otherwise H-covered Ge(001)-2×1, reaction Cl* + H* → HCl(g) (recombinative desorption) at the two atoms of one dimer (Ge-Cl and Sn-H), 2.56 nm² cell by r2SCAN+rVV10 -> zero-point correction to the activation barrier -0.08 eV, zero-point correction to the reaction energy (to the separated products) -0.03 eV
a-SiO<sub>2</sub> with 4.1 OH/nm², etch step (*O)2SiF2 + HCl(g) → (*O)SiClF2 + *OH (HCl breaking the Si-O back bond; once the site has reacted with 1 HF), one Si at the site coordinated before the step to F at 1.57 and 1.58 Å and O at 1.59 and 1.61 Å, 1.45 nm² simulation cell by r2SCAN+rVV10 (remark: one patch of a glass that a learned potential made; one site of one small amorphous model; the surface is metastable, as it has a lower form) -> zero-point correction to the activation barrier (from the adsorbed state) -0.02 eV, zero-point correction to the transition-state energy (relative to the separated reactants) 0.03 eV, zero-point correction to the adsorption energy before reaction 0.05 eV, zero-point correction to the reaction energy (from the separated reactants to the product) 0.12 eV
H-covered Si0.5Ge0.5(001)-2×1, strained to the lattice of Si (−2.0%), reaction Si2H6(g) + H* → SiH3* + SiH4(g) (exchange with a surface group; the molecule's Si atom gives one of its own H atoms to the leaving group, and takes the surface's) at a surface Si atom, 2.36 nm² cell by r2SCAN+rVV10 (remark: one random arrangement of the alloy) -> zero-point correction to the activation barrier (from the adsorbed state) -0.05 eV, zero-point correction to the transition-state energy (relative to the separated reactants) -0.01 eV, zero-point correction to the adsorption energy before reaction 0.04 eV, zero-point correction to the reaction energy (from the separated reactants to the separated products) -0.01 eV
GaP(001)-2×2:H, reaction PH3(g) + H* → PH2* + H2(g) (exchange with a surface group; the molecule's H atom bonds to the surface group's H atom, and the rest of the molecule stays on the surface) at a surface P atom, dimers with one H each, 1.18 nm² simulation cell by r2SCAN+rVV10 -> zero-point correction to the activation barrier (from the adsorbed state) -0.10 eV, zero-point correction to the transition-state energy (relative to the separated reactants) -0.05 eV, zero-point correction to the adsorption energy before reaction 0.04 eV, zero-point correction to the reaction energy (from the separated reactants to the separated products) -0.12 eV
clean W(110), reaction SiH4 → SiH3* + H* (dissociative adsorption), surface cell area 1.13 nm² by r2SCAN+rVV10 -> zero-point correction to the activation barrier (from the adsorbed state) -0.03 eV, zero-point correction to the transition-state energy (relative to the separated reactants) -0.04 eV, zero-point correction to the adsorption energy before reaction -0.01 eV, zero-point correction to the reaction energy (from the separated reactants to the product) -0.02 eV
2×1 reconstruction of the clean Ge(001) surface, reaction SiH3Cl(g) → SiH2Cl* + H* (dissociative adsorption) at neighbouring atoms of two dimers in one row (bare Ge and bare Ge), surface cell area 2.56 nm² by r2SCAN+rVV10 -> zero-point correction to the activation barrier (from the adsorbed state) -0.05 eV, zero-point correction to the transition-state energy (relative to the separated reactants) -0.04 eV, zero-point correction to the adsorption energy before reaction 0.01 eV, zero-point correction to the reaction energy (from the separated reactants to the product) 0.02 eV
Cl-passivated Si(001)-(2×1) with −3.0% biaxial in-plane strain, reaction H(g) + Cl* → HCl(g) (abstraction by a radical) at a surface Si atom, surface cell area 2.22 nm² by r2SCAN+rVV10 -> zero-point correction to the activation barrier (from the adsorbed state) 0.00 eV, zero-point correction to the transition-state energy (relative to the separated reactants) 0.02 eV, zero-point correction to the adsorption energy before reaction 0.02 eV, zero-point correction to the reaction energy (from the separated reactants to the separated products) 0.14 eV
wurtzite-structured ZnO(10-10) with no adsorbates, reaction Hf(NEtMe)4 → Hf(NEtMe)3* + NEtMe* (dissociative adsorption), surface cell area 1.34 nm² by r2SCAN+rVV10 (remark: crowded by its periodic images; other bonds change too; the saddle covers only a later part of the step) -> zero-point correction to the activation barrier (from the adsorbed state) -0.05 eV, zero-point correction to the transition-state energy (relative to the separated reactants) -0.03 eV
H-covered Si<sub>0.75</sub>Ge<sub>0.25</sub>(001)-2×1, coherently strained to Si (−1.0% in-plane strain), reaction H* + H* → H2(g) (recombinative desorption) at the two atoms of one dimer (Si-H and Si-H), surface cell area 2.36 nm² by r2SCAN+rVV10 (remark: one random arrangement of the alloy) -> zero-point correction to the activation barrier -0.10 eV, zero-point correction to the reaction energy (to the separated products) -0.16 eV
α-AlF3(01-12) with one added AlF3 unit, ligand transfer F* + SiCl(CH3)3 → Cl* + SiF(CH3)3, which hands Cl to the added Al atom (originally bonded to 5 F), 1.92 nm² cell by r2SCAN+rVV10 -> zero-point correction to the activation barrier (from the adsorbed state) -0.02 eV, zero-point correction to the transition-state energy (relative to the separated reactants) 0.02 eV, zero-point correction to the adsorption energy before reaction 0.05 eV, zero-point correction to the reaction energy (from the separated reactants to the separated products) -0.01 eV
fluorinated (-111)-oriented slab of monoclinic HfO<sub>2</sub> with 18.3 × 10¹⁴ fluorine atoms per cm², ligand transfer F* + AlH(CH3)2 → H* + AlF(CH3)2, which hands H to a top Hf atom (originally bonded to 5 F and 3 O), surface unit cell of 1.31 nm² by r2SCAN+rVV10 (remark: other bonds change too; the starting site has a lower form; the surface is metastable, as it has a lower form) -> zero-point correction to the activation barrier (from the adsorbed state) -0.02 eV, zero-point correction to the transition-state energy (relative to the separated reactants) 0.10 eV, zero-point correction to the reaction energy (from the separated reactants to the separated products) 0.06 eV
clean Si(001)-(2×1) with one Sb atom in the nearest equivalent top-layer site not bonded to the reaction site, reaction SiH4(g) → SiH3* + H* (dissociative adsorption) at the two atoms of one dimer (bare Si and bare Si), surface cell area 2.36 nm² by r2SCAN+rVV10 -> zero-point correction to the activation barrier (from the adsorbed state) -0.02 eV, zero-point correction to the transition-state energy (relative to the separated reactants) 0.02 eV, zero-point correction to the adsorption energy before reaction 0.04 eV, zero-point correction to the reaction energy (from the separated reactants to the product) 0.06 eV
pristine α-Al<sub>2</sub>O<sub>3</sub>(0001), etch step NF3(g) → F (on 1 Al) + NF2 (on 1 O) (NF3 breaking its N-F bond), surface unit cell of 1.37 nm² by r2SCAN+rVV10 -> zero-point correction to the activation barrier (from the adsorbed state) -0.04 eV, zero-point correction to the transition-state energy (relative to the separated reactants) 0.01 eV, zero-point correction to the adsorption energy before reaction 0.05 eV, zero-point correction to the reaction energy (from the separated reactants to the product) 0.04 eV
bixbyite-structured In<sub>2</sub>O<sub>3</sub> (111) surface without adsorbates, etch step CH3Cl(g) → CH3 (on 1 O) + Cl (on 2 In) (CH3Cl breaking its C-Cl bond), 1.78 nm² supercell by r2SCAN+rVV10 -> zero-point correction to the activation barrier (from the adsorbed state) -0.04 eV, zero-point correction to the transition-state energy (relative to the separated reactants) -0.01 eV, zero-point correction to the adsorption energy before reaction 0.04 eV, zero-point correction to the reaction energy (from the separated reactants to the product) 0.06 eV
(110) surface of niobium carrying 0.8 Cl per nm² on the terrace, etch step *NbCl2 + *Cl → NbCl3(g) (the Nb is an adatom, and takes Cl from the terrace), surface unit cell of 1.23 nm² by r2SCAN+rVV10 (remark: the saddle may be that of another motion) -> zero-point correction to the activation barrier -0.01 eV
adsorbate-free Ge-terminated Si(001) surface with 2×1 periodicity, reaction Te (adatom) + Ge (top layer) → Te (top layer) + Ge (adatom) (an adatom's exchange into the top layer), surface cell area 2.36 nm² by r2SCAN+rVV10 -> zero-point correction to the activation barrier -0.03 eV, zero-point correction to the reaction energy -0.01 eV
(100) surface of copper carrying 3.9 Cl per nm² on the terrace, etch step *CuCl + *Cl → CuCl2(g) (the Cu is an adatom, and takes Cl from the terrace), surface unit cell of 1.01 nm² by r2SCAN+rVV10 -> zero-point correction to the activation barrier -0.01 eV
(110) surface of molybdenum carrying 0.9 I per nm² on the terrace, etch step *MoI2 + *I → MoI3(g) (the Mo is an adatom, and takes I from the terrace), surface unit cell of 1.12 nm² by r2SCAN+rVV10 -> zero-point correction to the activation barrier -0.01 eV
otherwise H-covered 4H-SiC(0001), reaction SiCl2(g) + CH3* → CH2(SiHCl2)* (insertion in a surface bond) at a surface Si atom, H adsorbed on a neighbouring Si atom, 0.98 nm² slab cell by r2SCAN+rVV10 -> zero-point correction to the activation barrier (from the adsorbed state) -0.11 eV, zero-point correction to the transition-state energy (relative to the separated reactants) -0.09 eV, zero-point correction to the adsorption energy before reaction 0.02 eV, zero-point correction to the reaction energy (from the separated reactants to the product) 0.01 eV
AlN (10-10) surface, NH<sub>2</sub>:Al = 1:1 and H:N = 1:1 in the top layer, NH<sub>2</sub> on Al and H on N, reaction N-AlMe(OiPr)* + NH3 → N-Al(NH2)(OiPr)* + CH4 (co-reactant's ligand exchange; following N-H* + AlMe2(OiPr) → N-AlMe(OiPr)* + CH4; the grafted Al is bonded to one N and one NH2 of the surface), surface cell area 0.93 nm² by r2SCAN+rVV10 -> zero-point correction to the activation barrier (from the adsorbed state) -0.15 eV, zero-point correction to the transition-state energy (relative to the separated reactants) -0.07 eV, zero-point correction to the adsorption energy before reaction 0.08 eV, zero-point correction to the reaction energy (from the separated reactants to the separated products) 0.00 eV
otherwise H-terminated GaN(0001) with one Si atom substituted at the nearest equivalent top-layer site not bonded to the reaction site, reaction CH3* + H* → CH4(g) (recombinative desorption) at two neighbouring top atoms (Ga-CH3 and Ga-H), three out of four top-layer atoms carry H, 1.05 nm² simulation cell by r2SCAN+rVV10 -> zero-point correction to the activation barrier -0.09 eV
OH/H<sub>2</sub>O-terminated GaN(0001) (3:1 ratio, one ligand on every top Ga), etch step *Ga + *OH + HF(g) + H2O(g) → *Ga-F + H2O(g) + H2O(g) (HF turning OH into H2O, with H2O as the proton's relay), surface unit cell of 1.05 nm² by r2SCAN+rVV10 (remark: other bonds change too; the polar slab has an unscreened field; the surface is metastable, as it has a lower form) -> zero-point correction to the activation barrier (from the adsorbed state) -0.05 eV, zero-point correction to the co-adsorption energy of both molecules before reaction 0.25 eV
β-Si<sub>3</sub>N<sub>4</sub>(0001) terminated with 6.0 NH<sub>2</sub> and 6.0 NH groups per nm², reaction Hf-N-H* + Si2Cl6 → Hf-N-Si(SiCl3)Cl2* + HCl (next cycle's ligand exchange; following N-H* + HfCl4 → N-HfCl3* + HCl and then N-HfCl3* + NH3 → N-HfCl2(NH2)* + HCl and then N-HfCl2(NH2)* + NH3 → N-HfCl(NH2)2* + HCl and then N-HfCl(NH2)2* + NH3 → N-Hf(NH2)3* + HCl; the grafted Hf is bonded to one N and two NH2 of the surface; SiCl3 = trichlorosilyl), surface cell area 1.50 nm² by r2SCAN+rVV10 -> zero-point correction to the activation barrier (from the adsorbed state) -0.05 eV, zero-point correction to the transition-state energy (relative to the separated reactants) 0.05 eV, zero-point correction to the adsorption energy before reaction 0.09 eV, zero-point correction to the reaction energy (from the separated reactants to the separated products) -0.12 eV
adsorbate-free InP(110), reaction Ga (adatom) + In (top layer) → Ga (top layer) + In (adatom) (an adatom's exchange into the top layer), surface cell area 1.47 nm² by r2SCAN+rVV10 -> zero-point correction to the activation barrier 0.00 eV, zero-point correction to the reaction energy 0.01 eV
(111) surface of silver carrying 0.9 Cl per nm² on the terrace, etch step *Ag + *Cl → AgCl(g) (the Ag is an adatom, and takes Cl from the terrace), surface unit cell of 1.15 nm² by r2SCAN+rVV10 (remark: the saddle may be that of another motion) -> zero-point correction to the activation barrier -0.01 eV
clean Ge0.875Sn0.125(001)-2×1, strained to the lattice of Ge (−1.9%), reaction GeH4(g) → GeH3* + H* (dissociative adsorption) at the two atoms of one dimer (bare Ge and bare Ge), 2.56 nm² cell by r2SCAN+rVV10 (remark: one random arrangement of the alloy) -> zero-point correction to the activation barrier (from the adsorbed state) -0.05 eV, zero-point correction to the transition-state energy (relative to the separated reactants) -0.03 eV, zero-point correction to the adsorption energy before reaction 0.02 eV, zero-point correction to the reaction energy (from the separated reactants to the product) 0.03 eV
clean Si(001)-(2×1) under +1.5% biaxial strain, reaction N (adatom) + Si (top layer) → N (top layer) + Si (adatom) (an adatom's exchange into the top layer), surface cell area 2.44 nm² by r2SCAN+rVV10 (remark: its electronic state is in doubt) -> zero-point correction to the activation barrier -0.04 eV
Cl-passivated Si(001)-(2×1) with +3.0% biaxial in-plane strain, reaction Sn (second layer) + Si (top layer) → Sn (top layer) + Si (second layer) (direct exchange between the top two layers; the two bonded atoms swap places directly, with no adatom or vacancy to help), surface cell area 2.51 nm² by r2SCAN+rVV10 -> zero-point correction to the activation barrier -0.04 eV, zero-point correction to the reaction energy -0.01 eV